Q: What does rev-vdW-DF2 give for Ti₃NiAg₂Al₁₅ [#8] (remark: doubtful: it includes the strain energy of another functional's geometry)?
A: The ΔE_mix vs. R3m TiNiAl₅ and R3m TiAgAl₅ is 10.84 meV/atom.

Q: What does LDA give for Ti₃Ni₂AgAl₁₅ [#8] (remark: doubtful: it includes the strain energy of another functional's geometry)?
A: The ΔE_mix vs. R3m TiNiAl₅ and R3m TiAgAl₅ is 12.91 meV/atom.